Calculated properties

formula  space group  system  method  remark  result
ordered Hf0.5Zr0.5O2  Pc, #7  N_O-Si_Hf associate, polar orthorhombic phase, Hf and Zr in alternate (001) planes, charge +3, at a 3-fold site of O, C1 symmetry, local vibrational mode: the 2nd highest of 2  DFT (r2SCAN)  -  squared amplitude of the normalised mass-weighted eigenvector on one O atom at a distance of 1.69 Å from the defect Si 0.40; mode kinetic energy fraction on the defect Si 0.33; squared amplitude of the normalised mass-weighted eigenvector on one O atom at a distance of 1.72 Å from the defect Si 0.08
H_i close to the Si(001)–Al2O3 boundary  -  0.0 Å into the amorphous Al2O3 from interface 2, the lower (001) face of Si against Al2O3, bonded to 1 Si at charge +1, bonded to 1 Si at charge -1  HISS  one site in one model; a metastable level in HSE06; its rebonding leaves an atom further out short of a bond; the same calculation in HSE06 missed its lab check  (+1/0) charge transition level above the Si VBM 1.15 eV
initially bare GaAs(110), after adsorbing 8.9 Br per nm²  -  removal of one surface atom as GaBr3(g), 1.35 nm² cell  HSE06//r2SCAN+rVV10  not checked against measurements; a rebuilt layer, which a real surface needn't reach; an upper bound  ΔE_removal at the most favorable site found, with any ligands drawn from the surface 0.24 eV
cubic BN (F-43m) with Se on 3.12% of the N sites (2.7×10²¹ cm⁻³)  -  periodic array of neutral dopants, at the undoped r2SCAN lattice, no spin-orbit coupling  LAK on r2SCAN geometries  not checked against measurements; the Fermi level is uncertain  electron Fermi energy referenced to the conduction band edge 0.611 eV
a-In–Ga–Zn–O with cation ratio In:Ga:Zn = 5:1:3  -  O atom (bonded to 3 In and 1 Zn; 2.68 Å from the defect) at an O vacancy holding one H (charge -1; as H on metal; the missing O was bonded to 2 In, 1 Ga and 1 Zn; nearest metals Ga at 1.8 Å, In at 2.1 Å, In at 2.2 Å, Zn at 2.2 Å and In at 3.5 Å)  DFT (r2SCAN)  such values missed their lab check; a learned potential made the glass; it may ionize in a larger cell; metals trap two of the electrons, and in HSE06 such forms are almost never as stable as charge +1  oxygen-17 quadrupolar coupling C_Q -3.99 MHz; asymmetry η_Q of the quadrupole coupling tensor 0.29
the gas-phase dissociation SnMe3Et → SnMe2Et + CH3  -  -  CCSD(T)//ωB97X-D3(BJ)  not checked against measurements  dissociation energy at 0 K 3.00 eV
reaction of Ga(NH2)F2 with NH3 to form Ga(NH2)2F and HF in the gas phase  -  -  collision-limit rate theory on ωB97M-V//ωB97X-D3(BJ)  this method missed its lab check on rates; no saddle was found, and the real rate may be far lower; the pair may be trapped as a complex  upper bound on log10(k_∞/cm³ molecule⁻¹ s⁻¹) at 100 °C -14.8; upper bound on log10(k_∞/cm³ molecule⁻¹ s⁻¹) at 200 °C -13.5; upper bound on log10(k_∞/cm³ molecule⁻¹ s⁻¹) at 300 °C -12.6; upper bound on log10(k_∞/cm³ molecule⁻¹ s⁻¹) at 400 °C -11.9
reaction AlI3* → AlI2* + I* on Al-terminated γ-TiAl(110) precovered with 4.4 N(CH3)2 per nm²  -  1.37 nm² cell  harmonic transition-state theory on rev-vdW-DF2  this method missed its lab check on clean surfaces' barriers; the saddle has no imaginary mode on a rigid slab; the layer rearranges into a higher form than its reference, and a lower one may exist; any barrier to entering the layer is left out; may be too fast, as any rise to the separated fragments isn't counted  log10 of the reactive sticking probability at 300 °C, assuming no blocking by the layer -8.3
MgF2(110) surface  -  reaction Mg(tfac)* + F* + Htfac(g) → Mg(tfac)2* + HF(g) (tfac = trifluoroacetylacetonate) at a top Mg atom (originally bonded to 5 F), 1.58 nm² cell  ωB97M-V//r2SCAN+rVV10  not checked against measurements; a state may be metastable  ΔE_uptake of the ligand 0.38 eV
the gas-phase protolysis SiCl(CH3)3 + PH3 → CH3Si(CH3)2PH2 + HCl  -  -  ωB97X-D3(BJ)  -  length of the reacting Si–Cl bond in the first reactant 2.08 angstrom; MBO(Si–Cl) for the reacting bond in the first reactant 1.09; atomic charge of Si in the first reactant from Hirshfeld population analysis 0.39 e; r(H-P) for the reacting bond of reactant 2 1.42 angstrom; Mayer bond order (MBO) of the reactive H–P bond in the second reactant 0.98
reaction of HfCl3F with HCl to form HfCl4 and HF in the gas phase  -  -  PBE0-D3(BJ)//ωB97X-D3(BJ)  the same calculation in ωB97M-V missed its lab check on transition metals' reaction enthalpies  298 K reaction enthalpy 18.2 kJ/mol
YF3(010) surface  -  reaction Y* + 3 F* + 3 SiBr4(g) → Y vacancy + YBr3(g) + 3 SiFBr3(g) at a top Y atom (originally bonded to 8 F), 1.66 nm² cell  HSE06-D3(BJ)//r2SCAN+rVV10  r2SCAN+rVV10 missed its lab check on which materials etch  energy change of the overall reaction per etched atom 4.52 eV
Al(N(CH3)2)2(EtCp) adsorbed on Al-terminated NiAl(100)  -  -  RPBE//rev-vdW-DF2  the same calculation in rev-vdW-DF2 missed its lab check on binding energies; an adsorbate's ring lies on the surface, and has nearly left its metal; some starts fell apart, so it may be short-lived  adsorption Gibbs free energy ΔG_ads(T, p) at T = 200 °C and p = 10 Pa, harmonic approximation 0.09 eV; adsorption Gibbs free energy ΔG_ads(T, p) at T = 300 °C and p = 10 Pa, harmonic approximation 0.48 eV; adsorption Gibbs free energy ΔG_ads(T, p) at T = 400 °C and p = 10 Pa, harmonic approximation 0.87 eV
monoclinic HfO2  P21/c  N on O's site next to interstitial Li, charge +1, spin 1/2, on the O site with 3 Hf at a mean 2.08 Å, about C1 symmetry  DD-PBE0 on HSE06 geometries  this charge is never the stable one  total net spin on hafnium atoms 0.00 electrons; total net spin on lithium atoms 0.00 electrons; total net spin on nitrogen atoms 0.84 electrons; total net spin on oxygen atoms 0.16 electrons
hexagonal gallium mononitride  -  B_Ga-Ca_Ga associate, charge -1, Cs symmetry, local vibrational mode: the 2nd highest of 8 found about its light atoms  PBEsol at r2SCAN's lattice  the structure may be metastable in r2SCAN  vibrational frequency in the harmonic approximation 877 cm⁻¹
amorphous In-Ga oxide (In:Ga = 1:2)  -  O atom (bonded to 3 Ga at 1.90 to 1.93 Å), defect-free, quenched sample 5  DFT (r2SCAN)  such values missed their lab check; a learned potential made the glass  oxygen-17 quadrupolar coupling C_Q 3.82 MHz; asymmetry η_Q of the quadrupole coupling tensor 0.76
tetragonal rutile tin(IV) oxide  -  point defect Ca_Sn, net spin 2 μB at charge +2 and 3 μB at charge +1, in a metastable form at charge +2  hybrid DFT (HSE06)  may be a broken-symmetry spin state; the spin is unsure; one charge would lose its carrier to a band; the carrier's state changes on the way, so the curve is extrapolated; the carrier changes its orbital on the way; from an extrapolated curve; such barriers missed their lab check, and real ones can be far lower  classical e⁻ capture barrier (CCD curve crossing, q_initial = +2) 0.59 eV; Marcus-theory energy barrier to electron capture, initial charge +2 0.77 eV
NH2/NH-terminated amorphous Si3N4 (4.3 NH2/nm², 4.3 NH/nm²)  -  band of the Si-N stretch of NH2 bonded to Si (mixed with the motion of the slab's own bonds; the higher in wavenumber of 2 such; 4 modes per cell) at the reacting site before the step N-H* + SiMe3(NMe2) → N-SiMe3* + HNMe2, 1.2 nm² cell  r2SCAN+rVV10  one small patch, and a learned potential made the glass  average bond length for the stretching mode 1.727 angstrom; longitudinal Cartesian force constant between the bonded atoms 20.4 eV/Å²; relative weight of the specified vibration in the band 63 %
diamond cubic Si  Fd-3m  Zn on Si's site next to interstitial F, net spin 1 μB at charge 0 and 0 μB at charge -1  hybrid DFT (HSE06)  -  transition level ε(0/-) measured from the VBM 0.45 eV; transition level ε(0/-) measured down from the CBM 0.70 eV
Ti5Si3 (pentatitanium trisilicide)  P63/mcm, #193  point defect Cl_i, most stable site, Cl next to 6 Ti  DFT (r2SCAN)  -  lowest of the three local vibrational mode energies of Cl (host atoms fixed) 36 meV; intermediate ħω of the three localized Cl modes in a rigid host lattice 38 meV; highest vibrational mode energy ħω of Cl (host atoms fixed) 38 meV
Al0.25Ga0.75N with Si3N4 films on its polar faces  -  Ga atom (bonded to 3 N at 1.96 to 1.98 Å; 1.9 Å from the defect's centre; 5.8 Å into the Al0.25Ga0.75N from the interface at the metal face (0001) of Al0.25Ga0.75N) at an N vacancy (charge +1; 5.8 Å into the Al0.25Ga0.75N from the interface at the N face (000-1) of Al0.25Ga0.75N) in a stack  HSE06 ΔSCF  atoms' shifts narrowly missed their lab check; one small model of the interface  Ga 2p XPS chemical shift relative to the average binding energy inside defect-free Al0.25Ga0.75N 0.32 eV
Rh deposition on a Rh(100) substrate by thermal ALD with sequential CpRh(η2-C2H4)2 and H2 exposures  -  doses: 10 Pa for 2 s then 100 Pa for 10 s, with 5 s purges  a mean-field microkinetic model on optB88-vdW//rev-vdW-DF2 (worse than guessing on published processes)  this model missed its lab check; the precursor already loosens a ligand as it lands; the model has no sink for the precursor's carbon, so any that stays limits growth; self-limited growth, with solid C favoured  net Rh growth per cycle at 200 °C 0.87 atoms/nm²; net Rh growth per cycle at 300 °C 1.6 atoms/nm²; net Rh growth per cycle at 400 °C 1.5 atoms/nm²
Ge3N4 (trigermanium tetranitride)  P63/m, #176  β-Si3N4-type structure, in tension along [10-10], other stresses relaxed  DFT (r2SCAN)  -  length of the most stretched Ge–N bond at 12.5% tensile strain 1.966 angstrom; length of the most stretched Ge–N bond at 15% tensile strain 1.999 angstrom; length of the most stretched Ge–N bond at 17.5% tensile strain 2.041 angstrom; length of the most stretched Ge–N bond at 20% tensile strain 2.092 angstrom; length of the most stretched Ge–N bond at 22.5% tensile strain 2.174 angstrom
ZnTe (zinc telluride)  F-43m, #216  substitutional Na on the Zn site at the Te-core 30° Shockley partial, Burgers vector 1/6⟨112⟩, line along ⟨110⟩, glide plane (111), lowest core structure found, one defect per 17.3 Å of line  DFT (r2SCAN)  not checked against measurements; includes the potential of a charged line, which depends on the cell  core-site defect level (+1/-1) above bulk E_v 0.83 eV
defect complex of Fe_In and H near the interface of amorphous HfO2 on amorphous In2O3  -  3.0 Å into the amorphous In2O3 from interface 1  hybrid DFT (HSE06)  one site in one model; the glass itself may hold the carrier; includes a wider rearrangement of the stack; involves a charge at which the stack's own anions bond to each other; not checked against measurements  (+4/+3) charge transition level above the a-In2O3 VBM 1.19 eV; (+4/+2) charge transition level above the a-In2O3 VBM 1.41 eV; (+3/+1) charge transition level above the a-In2O3 VBM 1.41 eV
transition state of the gas-phase abstraction Al(CH3CH(CH3)O)(CH3)2 + H → Al(CH3CH(CH2)O)(CH3)2 + H2  -  doublet path  ωB97X-D3(BJ)  -  absolute value of the imaginary frequency 1086 cm⁻¹; bond length d_Al–H of the additional bond between the two reacting species 2.23 angstrom; Mayer bond order of the additional Al–H bond between the two reactants 0.18; Hirshfeld charge of the first reactant fragment -0.01 e; sum of atomic spin populations over the first reactant 0.73
reaction Hf(CH3O)(MeCp)2(CH3)* → Hf(CH3O)(MeCp)2* + CH3* on Si-terminated HfSi(210) (axes b < c < a)  -  -  optB88-vdW//rev-vdW-DF2  the same calculation in rev-vdW-DF2 missed its lab check  activation energy from the adsorbed reactant 0.63 eV; apparent activation energy relative to the gas-phase reactant -1.42 eV
α-quartz SiO2  P3221  Ge on Si's site next to S on O's site, charge +1, spin 1/2, about C1 symmetry, nucleus: O with 2 Si at 1.62 Å, 2.88 Å from the atom with the most spin  hybrid DFT (HSE06)  -  isotropic ¹⁷O HFCC -11.8 MHz; anisotropic ¹⁷O hyperfine coupling constant b (A∥ = a + 2b) -4.69 MHz; C_Q(¹⁷O) -5.22 MHz; asymmetry of the EFG tensor 0.30; spin density integrated over the atom's Voronoi cell 0.028 electrons; integrated s spin density inside the atomic PAW sphere 0.002 electrons
indium gallium oxide (amorphous, 1 In per 1 Ga)  -  O atom (bonded to 3 In; 3.95 Å from the defect) at interstitial H (charge +1; as a hydroxyl; nearest metals Ga at 2.4 Å, In at 2.6 Å, In at 2.6 Å, In at 2.7 Å and In at 2.9 Å)  DFT (r2SCAN)  such values missed their lab check; a learned potential made the glass  oxygen-17 quadrupolar coupling C_Q 6.83 MHz; asymmetry η_Q of the quadrupole coupling tensor 0.14
4H-carborundum  -  Al_Si-O_C associate, 4H polytype, charge 0, spin 1/2, on the hexagonal site of C and the quasi-cubic site of Si, about C1 symmetry, nucleus: Si with 4 C at 1.87 to 1.89 Å, 2.9 Å from the atom with the most spin, the 3rd highest in isotropic coupling's size of 3 such  PBEsol on HSE06 geometries  -  spin density integrated over the atom's Voronoi cell 0.030 electrons
clean, distorted cubic TaN(100) surface  -  C atom (bonded to 3 H and In, and to Ta of the surface; one of 2 alike) of intact adsorbed InMe3, coverage 0.65 per nm²  r2SCAN ΔSCF on r2SCAN+rVV10 geometries  not checked against measurements; the thin slab distorts; the surface is metastable, as it has a lower form; the slab is probably too thin, so it may be 0.4 eV off; at best metastable, as a reacted form is lower  work-function-corrected C 1s BE shift (adsorbate-free surface Φ added) relative to C coordinated to 3 H and one In in trimethylindium (TMI) vapor -1.42 eV; initial-state part of the C 1s shift (relative to C bonded to 3 H and In in gaseous InMe3, after adding the adsorbate-free surface's work function) 0.79 eV; final-state (screening) part of the C 1s shift (relative to C bonded to 3 H and In in gaseous InMe3, after adding the adsorbate-free surface's work function) -2.21 eV
amorphous In-Zn oxide (In:Zn = 1:5)  -  Zn atom (bonded to 5 O; to 4 O without the defect; 3.68 Å from the defect) at an O vacancy (charge +2; the missing O was bonded to 1 In and 3 Zn; nearest metals Zn at 2.4 Å, Zn at 2.5 Å, Zn at 2.7 Å, Zn at 3.1 Å and In at 3.1 Å)  DFT (r2SCAN)  not checked against measurements; a learned potential made the glass; includes a lasting rearrangement of the glass; without the cell's charged background, about 0.2 eV higher per unit of positive charge; with the core hole its sign may differ  initial-state zinc 1s core-electron binding energy minus its mean value in the film without defects -0.12 eV; Zn 1s BE shift (initial state only, same atom, defective minus pristine) 0.00 eV